First-principles data

zinc-blende BN(110) surface, d_slab = 7.6 Å by WC (remark: doubtful: it includes the strain energy of another functional's geometry) -> γ_surf 3.36 J/m^2
rhombohedral perovskite AlBiO3(11-20) surface, d_slab = 10.8 Å by PBEsol (remark: doubtful: it includes the strain energy of another functional's geometry) -> γ_surf 1.38 J/m^2
FeTeSe(100) surface (space group Pmn21, no. 31), d_slab = 7.5 Å by PBEsol (remark: doubtful: it includes the strain energy of another functional's geometry) -> γ_surf 1.15 J/m^2
TlAlPAs (space group P3m1), (11-20) surface, 8.2 Å film by PBEsol -> γ_surf 0.44 J/m^2
Fe2CoNi (space group P4/mmm), (110) surface, 6.0 Å film by BLYP (remark: doubtful: it includes the strain energy of another functional's geometry) -> γ_surf 1.49 J/m^2
TaNbC2 (space group P4/mmm), (110) surface, 6.6 Å film by PET-MAD-S 1.6 (machine-learned potential) -> γ_surf 1.55 J/m^2
ZnMgSe2(11-20) surface (space group P3m1, no. 156), d_slab = 6.2 Å by r2SCAN+D4 (remark: doubtful: it includes the strain energy of another functional's geometry) -> γ_surf 0.53 J/m^2
Mg5SSe3Te(100) surface (space group Imm2, no. 44), d_slab = 8.6 Å by PBE+D4 (remark: doubtful: it includes the strain energy of another functional's geometry) -> γ_surf 0.55 J/m^2
In2SrAs2(11-20) surface (space group P63/mmc, no. 194), d_slab = 4.3 Å by PBE -> γ_surf 0.49 J/m^2
MgCdZnO3 (space group P3m1), (11-20) surface, 8.4 Å film by MACE-MPA-0+D3(BJ) (machine-learned potential) -> γ_surf 1.15 J/m^2
MgZnSSe (space group P3m1), (11-20) surface, 7.9 Å film by PET-MAD-S 1.6 (machine-learned potential) -> γ_surf 0.41 J/m^2
NiAs-type CrSb (space group P63/mmc), (10-10) surface, 3.4 Å film by r2SCAN+rVV10 (remark: doubtful: it includes the strain energy of another functional's geometry) -> γ_surf 1.14 J/m^2